Calculated properties

detailed balance with unit sticking on r2SCAN+rVV10//rev-vdW-DF2 gives Co(0001) with adsorbed CO (remark: the same calculation in rev-vdW-DF2 missed its lab check on binding energies) a log10 k_des (s⁻¹) at 200 °C of -1.8, a log10 k_des (s⁻¹) at 300 °C of 1.2 and a log10 k_des (s⁻¹) at 400 °C of 3.3.

r²SCAN predicts that the Σ13 (0001) twist grain boundary in hcp Ru has a r_void,max (void center to nearest nucleus) of 1.93 Å.

r²SCAN predicts that an O atom (bonded to 3 Ga; 3.10 Å from the defect) at interstitial H (charge +1; as a hydroxyl; nearest metals Ga at 2.3 Å, Ga at 2.4 Å, Ga at 2.5 Å, Ga at 2.7 Å and Ga at 3.1 Å) in amorphous Ga2O3 (remark: such values missed their lab check; a learned potential made the glass) has a ¹⁷O C_Q of 4.89 MHz and a η (EFG) of 0.22.

rev-vdW-DF2//r2SCAN+rVV10 gives the etch step *WCl4 + *Cl → WCl5(g) (the W is an adatom, and takes Cl from the terrace) on W(110) with 3.5 Cl per nm² on its terrace (1.13 nm² cell) (remark: not checked against measurements) an E_rxn to the adsorbed product state of 0.82 eV and a reaction energy to the adsorbed product in its lowest form found of 0.66 eV.

r²SCAN gives the C_O–C_Si complex in α-quartz silica (charge +1, C1 symmetry, local vibrational mode: the highest of 3) (remark: its lab check passed, but had no case like this) a harm. freq. of 1500 cm⁻¹ and a wavenumber ν̃ in the harmonic approximation with both defect C atoms labelled with C-13 instead of C-12 of 1463 cm⁻¹.

RPBE//rev-vdW-DF2 predicts that the reaction Mo(C6H6)2* → Mo(cyclo[CCHCHCHCHCH])(C6H6)* + H* on Mo(110) precovered with 11.4 O per nm² (1.75 nm² surface supercell) (remark: the layer has a lower arrangement that the search missed; the barrier may be too high, as the path starts above the reactants' lowest state; the layer rearranges into a higher form than its reference, and a lower one may exist; it binds differently on the clean surface; the clean surface's cell may differ in width) has a difference in gas-referenced transition-state energy between the covered and clean surfaces (covered − clean) of 0.71 eV.

RPBE predicts that the RuO₂(110)-supported Ru_3 cluster (bare support) (putative global minimum, unreacted with the surface) (remark: the same calculation in r2SCAN+rVV10 missed its lab check; rests on an intact structure that is metastable against reacting with the surface; the slab's magnetism may be an artefact) has an energy released per atom when isolated adatoms aggregate into the cluster (positive if exothermic) of 0.99 eV, an energy required to detach a single atom from the cluster onto the bare surface as an isolated adatom of 1.67 eV, a formation energy per atom with respect to bulk metal of 1.96 eV and a per-atom atomisation energy of the adsorbed cluster into gas-phase atoms, leaving the clean slab of 4.01 eV.

HSE06-D3(BJ)//r2SCAN+rVV10 gives the reaction N-H* + Ru(tmm)(CO)3 → N-Ru(CO)3(tmm·H)* (Ru(tmm)(CO)3 = tricarbonyl(trimethylenemethane)ruthenium) at a full inhibitor layer of acetic acid (bound by AcOH + NH2* → C2H3O2* + NH3; 4.3 per nm²), less one molecule per cell, on amorphous Si3N4 with 4.3 NH2 and 4.3 NH per nm² (1.16 nm² cell) (remark: not checked against measurements; its edge-sharing tetrahedra may be unusually reactive; one patch of a glass that a learned potential made; the slab has a lower form) an energy of the adsorbed products relative to the separated reactants of 0.59 eV.

HSE06-D3(BJ)//r2SCAN+rVV10 gives the etch step (*Si)2Ge(OH)2 + H2O(g) + H2O(g) → (*Si)Ge(OH)3 + *SiH + H2O(g) (H2O breaking the Ge-Si back bond, with a second H2O as the proton's relay; once the site has reacted with 1 H2O) on Si₀.₅Ge₀.₅(100)-2×1 with one H saturating the dangling bond of each dimer atom (Ge site, starting coordination 2 O (1.79, 1.81 Å) + 2 Si (2.40, 2.41 Å), rupture of the 2.40 Å bond, lateral cell area 1.22 nm²) (remark: r2SCAN+rVV10 missed its lab check on barriers; one random arrangement of the alloy) a barrier height ΔE‡ above the adsorbed pre-reaction complex of 2.34 eV, a transition state energy ETS referenced to the free reactants of 1.30 eV and a ΔE‡_rev (adsorbed products → TS) of 1.57 eV.

r2SCAN+rVV10 gives Pᵢ in rhombohedral antimony(III) telluride a nearest-neighbour P–Te distance, charge state -1 of 2.41 Å.

transition-state theory on RPBE//r2SCAN+rVV10 predicts that the etch step (*Si)2(*SiH)Si(NH2) + HF(g) → (*Si)(*SiH)SiF(NH2) + *SiH (HF breaking the Si-Si back bond) on Si(100)-(2×1) surface with one NH₂ and one H per dimer (all NH₂ on the same side of the dimer row) (1.18 nm² supercell) (remark: r2SCAN+rVV10 missed its lab check on barriers) has a log10 of the elementary-step rate per free surface site in s⁻¹ from the gas at p = 1 Torr and T = 250 °C of -9.4, a log10 of the elementary-step rate per free surface site in s⁻¹ from the gas at p = 1 Torr and T = 600 °C of -4.3, a log10 of the forward rate constant (s⁻¹) at 25 °C, starting from the adsorbed reactant of -16.1, a log10 of the forward rate constant (s⁻¹) at 250 °C, starting from the adsorbed reactant of -3.5 and a log10 of the forward rate constant (s⁻¹) at 600 °C, starting from the adsorbed reactant of 3.4.

B2GP-PLYP-D3(BJ)//ωB97X-D3(BJ) predicts that electron-impact ion-pair formation from gas-phase SiF(NH₂) giving Si(NH₂)⁺ and F⁻ (remark: not checked against measurements) has a 0 K thermochemical threshold energy of 9.71 eV.

ωB97M-V/SMD//B3LYP-D4 gives the [B(OH)F₂-OSiH₃]⁻ + HF₂⁻ reaction (B–O bond cleavage, aqueous, cluster model of borosilicate glass) (3 further explicit waters, etchant at 1 mol/L, an alternative to the lowest path found, dissociative path) (remark: this method missed its lab check; continuum solvation is poor at so high a charge) a free energy of activation ΔG_act (25 °C, max. rise from reactants or any prior minimum) of 100.9 kJ mol⁻¹.

HSE predicts that Niᵢ in zinc-blende boron phosphide (zero net charge) has a Ni–B distance to the 4 nearest B neighbors of 2.04 Å, a Ni–B bond-stretching force constant (4 nearest B neighbours) of 6.6 eV/Å², a Ni–P distance to the 6 nearest P neighbors of 2.32 Å and a Ni–P bond-stretching force constant (6 nearest P neighbours) of 2.9 eV/Å².

ωB97M-V/C-PCM//B3LYP-D4 predicts that the aqueous cleavage of the Ti-O bond of Ti(OH)3-OSi(OH)3 (a cluster model of a silicate of Ti) by HCl (3 further explicit waters, etchant at 1 mol/L, its parts already together, a path on which the metal first binds the new group) (remark: this method missed its lab check; includes the metal's uptake of water; the metal may hold too few waters; forms with a further bridge, which can be much lower, were left out) has a G_rel of the product complex (25 °C, reference: infinitely separated reactants) of 13.0 kJ mol⁻¹.

PBE0-D3(BJ)//ωB97X-D3(BJ) predicts that the reactant complex for gas-phase abstraction from Ga(C₂H₅)₃ by OH to give Ga(C₂H₄)(C₂H₅)₂ and H₂O (spin doublet) (remark: not checked against measurements) has a ΔH(298 K) relative to separated reactants of -190.6 kJ mol⁻¹.

PW6B95-D3(BJ)//ωB97X-D3(BJ) predicts that the gas-phase reaction CH3C(O)OH + Si(O)(OSiH3)3 → CH2C(O)OH + Si(OH)(OSiH3)3 (second reactant: a molecular model of a non-bridging oxygen, which is an Si-O radical; surface modeled: silica) (remark: not checked against measurements) has an enthalpy of activation at 298 K (doublet pathway, from separated reactants) of -22.9 kJ mol⁻¹.

scalar-relativistic Hartree-Fock predicts that a single gas-phase pair of neutral Tc and Cd atoms (lowest-lying state found, unrestricted orbitals) (remark: unlike r2SCAN's) has a Nα − Nβ at R = 1.8 Å of 5 and a Nα − Nβ at R = 2 Å of 5.

r2SCAN with semicore states predicts that an O atom (bonded to 1 In, 1 Ga and 1 Zn at 1.85 to 2.08 Å) in low-density amorphous InGaZnO₄ (5.24 g/cm³) (pristine, quenched model 6) (remark: such values missed their lab check; a learned potential made the glass) has a ¹⁷O C_Q of 5.04 MHz.

r²SCAN gives an O atom (bonded to 2 In and 2 Zn; 2.83 Å from the defect) at an O vacancy holding two H (charge +2; as one H on metal and a hydroxyl; the missing O was bonded to 3 In and 1 Ga; nearest metals Ga at 1.8 Å, In at 2.3 Å, In at 2.3 Å, In at 2.3 Å and In at 3.5 Å) in amorphous In-Ga-Zn oxide (In:Ga:Zn = 5:1:3) (remark: such values missed their lab check; a learned potential made the glass) a ¹⁷O C_Q of 2.64 MHz and a η (EFG) of 0.89.

RPBE + harmonic transition-state theory on rescaled rev-vdW-DF2 geometries and vibrations predicts that inward hopping of O at the Rh (110) facet (1.6 O nm⁻², initial state: lowest-energy site ≤ 2.15 Å deep, final state: lowest-energy site 2.15–4.3 Å deep) has a log10 k (k in s⁻¹) at 200 °C of 0.3, a log10 k (k in s⁻¹) at 300 °C of 2.5 and a log10 k (k in s⁻¹) at 400 °C of 4.1.

rev-vdW-DF2 predicts that an ordered monolayer of the amine C18H39N (R-NH2 → RNH2*, R = octadecyl) on bare (111)-oriented copper surface (remark: this kind of calculation missed its lab check) has an optimal packing density among 3.64, 4.55 and 5.21 (lowest energy per molecule) of 3.64 molecules/nm².

HSE06 ΔSCF on r2SCAN geometries gives an In atom (neighbours O at 2.02, 2.07, 2.17, 2.22, 2.35 and 2.49 Å; nearest metal In at 3.09 Å; 2.64 Å from the defect) at interstitial H (charge +1; as a hydroxyl; nearest metals Ga at 2.4 Å, In at 2.6 Å, In at 2.9 Å, In at 2.9 Å and In at 3.1 Å) in amorphous In-Ga-Zn-O (In:Ga:Zn = 3:2:1) (remark: not checked against measurements; a learned potential made the glass; includes a lasting rearrangement of the glass; without the cell's charged background, about 0.2 eV higher per unit of positive charge) a core-electron binding energy shift ΔCEBE of In 3d from the In mean in the defect-free film of 0.29 eV.

DFT-LDA gives zinc blende Al0.75Sc0.25N with La on 16.7% of the cation sites (stress-free, one quasi-random Al28Sc12La8N48 cell) (remark: not checked against measurements) a total energy difference with respect to the wurtzite phase of 76.7 meV per formula unit.

BEEF-vdW on rescaled rev-vdW-DF2 geometries predicts that the Si-terminated CoSi₂(111) surface with one Si atom at 4.5 Å depth replaced by B (remark: the same calculation in rev-vdW-DF2 missed its lab check on pure metals; the thin clean slab is slightly more stable with its upper planes slid; a whole plane shifted sideways, so it may depend on the slab's size; reference state: a whole plane shifted sideways, so it may depend on the slab's size) has an E_segr from a like site at 6.1 Å depth to this site (negative if exothermic) of -0.06 eV.

r2SCAN-D4//ωB97X-D3(BJ) predicts that gaseous WO2(NMe2)2 (name: bis(dimethylamido)dioxotungsten) (remark: not checked against measurements) has a vertical IP of 7.95 eV, an adiabatic ionization energy of 7.85 eV, an EA (adiabatic) of 0.38 eV and a vertical detachment energy (VDE) of the anion of 1.40 eV.

ωB97X-D3(BJ) predicts that gaseous Pt(CH3)(cod)I (cod: 1,5-cyclooctadiene) has a net dipole moment of 6.89 D.

r2SCAN-D4//ωB97X-D3(BJ) predicts that the gas-phase dissociative ionization e⁻ + As(OMe)3 → As(OMe)2 + OCH3⁺ (rearranged) + 2 e⁻ (remark: not checked against measurements) has a 0 K thermochemical threshold energy of 10.54 eV.

PBEsol + Landauer transport predicts that the Σ43 (761)[-111] symmetric tilt grain boundary in fcc Ir (remark: the same calculation in r2SCAN missed its lab check) has a resistance–area product (RA) of 0.420 fΩ m², a ⟨R⟩, average electron reflection probability of 46.0 % and a Landauer G/A of 1.096 ×10¹⁵ S/m².

r2SCAN+rVV10 with HSE06 band edges gives Si_Cd in wurtzite cadmium sulphide (P6₃mc) (remark: a further charge may be stable) a highest stable charge q of 2 e and a q_min (lowest stable charge state) of 0.00 e.

r2SCAN with HSE06 band edges predicts that Sb on Si's site in FeSi-type RuSi (P213) (in the growth that favours it most, with chemical potentials relative to the elements of -0.43 eV for Sb and -1.32 eV for Si) (remark: an unsure finite-size correction; not checked against measurements) has a defect formation energy ΔHD,q (q = +1, EF = EV) of 1.08 eV, a defect formation energy ΔHD,q (q = 0, EF = EV) of 1.72 eV and a formation energy with the Fermi level at midgap of 1.45 eV.

DD-r2SCAN gives As_O in alpha-aluminum oxide (lowest-energy configuration for each charge state) (remark: not checked against measurements) an Ω_rel at q = 0 of 19.3 Å³.